DFT results

* GaNi2Pd [#123]: WC net magnetic moment μ 0.17 μB per atom